Simulation summary

Crystal	Case	Method	Ionization energy [eV]
Br3Y	2D slab	PBEsol	7.53